- thortveitite-type cadmium pyrovanadate, biaxial ε∥ = -2.4%, (001) plane: DFT (r2SCAN) harmonic mean of the directional hole effective masses 2.164 m₀, energy relative to the unstrained structure 4.906 meV atom⁻¹, mean in-plane normal stress in the tension-positive convention -2.202 GPa